crystal; symmetry; method; calculated Eg (direct) [eV]
Ga₂In₃YN₆ (gallium indium yttrium nitride); #38; GGA-PBEsol; 0.361